DFT results

Crystal  Symmetry  Case  Theory  Remark  Result
amorphous In-Ga-Zn oxide (In:Ga:Zn = 1:2:1)  -  Ga atom (with a share of the trapped electrons; neighbours O at 1.96, 1.98 and 2.01 Å; H at 1.76 Å; nearest metal Ga at 2.43 Å; 1.36 Å from the defect) at an O vacancy holding one H (charge -1; as H on metal; the missing O was bonded to 2 Ga and 1 Zn; nearest metals Ga at 1.4 Å, Ga at 2.1 Å, Zn at 2.6 Å, Ga at 2.9 Å and Ga at 3.1 Å)  r²SCAN ΔSCF  not checked against measurements; a learned potential made the glass; it may ionize in a larger cell; metals trap two of the electrons, and in HSE06 such forms are almost never as stable as charge +1; without the cell's charged background, about 0.2 eV higher per unit of positive charge  Ga 2p XPS binding energy shift vs. the mean over Ga atoms in the defect-free film -0.52 eV
bare Ge(100) surface with buckled (asymmetric) dimers ordered p(2×2)  -  reaction SiH2Cl2 → SiH2Cl* + Cl* (dissociative adsorption), lateral cell area of 1.28 nm²  r²SCAN+rVV10  not checked against measurements  E_ads of the unreacted molecule (negative = bound) -0.45 eV; reaction energy relative to the separated reactants -1.39 eV; reaction energy relative to the separated reactants, product at the best site found -1.56 eV
4H-SiC  P63mc  W on C's site, 4H polytype, hexagonal (h) C site, charge +3, 1 unpaired electron, W relaxed off the site, like an interstitial beside a vacancy, no free-carrier scattering, 1e20 defects/cm³  HSE06 (partly with r²SCAN force constants) + T-matrix and Boltzmann transport  the same calculation in r2SCAN missed its lab check on dopants that give free carriers; the defect's scattering is probably a little low; leaves out scattering by the defect's spin or reorientation; from a small supercell, whose images affect the defect strongly  mode-averaged phonon-defect scattering rate at 2 THz with only the interatomic force constants (IFCs) perturbed 0.77 ns⁻¹; mode-averaged phonon-defect scattering rate at 3 THz with only the interatomic force constants (IFCs) perturbed 6.6 ns⁻¹; mode-averaged phonon-defect scattering rate at 4 THz with only the interatomic force constants (IFCs) perturbed 110 ns⁻¹; mode-averaged phonon-defect scattering rate at 6 THz with only the interatomic force constants (IFCs) perturbed 71 ns⁻¹; mode-averaged phonon-defect scattering rate at 8 THz with only the interatomic force constants (IFCs) perturbed 200 ns⁻¹; mode-averaged phonon-defect scattering rate at 12 THz with only the interatomic force constants (IFCs) perturbed 220 ns⁻¹
amorphous In-Ga-Zn-O (In:Ga:Zn = 1:3:2)  -  In atom (bonded to 5 O and 1 H; to 5 O without the defect; 1.89 Å from the defect) at interstitial H (charge -1; as H on metal; nearest metals In at 1.9 Å, Ga at 1.9 Å, Zn at 2.0 Å, Ga at 3.1 Å and Ga at 3.3 Å)  LAK on r²SCAN geometries  such values missed their lab check, which had only other elements; a learned potential made the glass; usually not the lowest form at this charge  ¹¹⁵In NMR quadrupolar coupling parameter C_Q 152 MHz
substitutional Sn on the Ta site in amorphous TaB2  -  average over sites  DFT-r2SCAN  not checked against measurements; a learned potential made the glass; some hops end in hardly any well; only 2 sites gave a value; sites were chosen for an easy hop of the host's atom  energy barrier for hopping into an adjacent Ta vacancy 0.91 eV; vacancy-mechanism activation energy referenced to Ta self-diffusion, ΔEm − Eb with Eb positive for attraction -2.10 eV
a free-standing (-111) film of 6 cation layers cut from monoclinic (P21/c) Hf0.5Zr0.5O2  -  Hf and Zr in alternate planes, bare, doped with 1 Ca for Hf and 1 O vacancy per 44 Å² cell, dopants in the middle layers  r²SCAN+rVV10  not checked against measurements  Ca incorporation energy per Ca (rock-salt CaO in, monoclinic HfO2 out) 1.583 eV per Ca; magnitude of the change in the vacuum-level step ΔE_vac due to doping 0.12 eV
Ti5Si3  P63/mcm  Nb migration by the vacancy mechanism, on Ti's site, paired with a vacancy of Ti, rich limits set by the pure elements or spontaneous vacancies, ignoring other compounds  optB86b-vdW on r²SCAN geometries  the same calculation in r2SCAN missed its lab check; diffusion in real samples may be far faster  activation energy for diffusion including vacancy formation in the titanium-rich limit 5.81 eV; activation energy for diffusion including vacancy formation in the silicon-rich limit 4.57 eV
near-surface outward diffusion of atomic F in the Sc-terminated ScSi(010) slab  -  axes c < a < b, the most weakly bound atom of an adsorbed layer of 5.2 F atoms/nm² (3 per cell), with the others left on the surface, from its most stable site up to 2.15 Å deep to that on the surface  r²SCAN+rVV10 + harmonic transition-state theory on rescaled rev-vdW-DF2 geometries and vibrations  not checked against measurements; a lower route may have been missed; the saddle leads to a state with another adatom moved  log₁₀[k(200 °C)/s⁻¹] 10.0; log₁₀[k(300 °C)/s⁻¹] 10.5; log₁₀[k(400 °C)/s⁻¹] 10.8